Calculated properties

| formula | symmetry | method | result |
|---|---|---|---|
| Hf$_{4}$NbMo | Cmmm | HSE | electronic density of states near the Fermi level (within about 0.4 eV) 0.764 states/eV per atom; ω$_{max}$(Γ) of the simulation cell 218.6 cm⁻¹; mixing energy relative to Hf$_{5}$Mo and Nb$_{5}$Mo in the Cmmm structure 90.41 meV atom⁻¹ |
| ScFe | Pm$\bar{3}$m | LDA | electronic density of states near the Fermi level (within about 0.4 eV) 1.518 states/eV per atom; electron spin polarization in an energy window around E$_{F}$ -39.59 %; largest on-site spin moment 0.595 Bohr magnetons |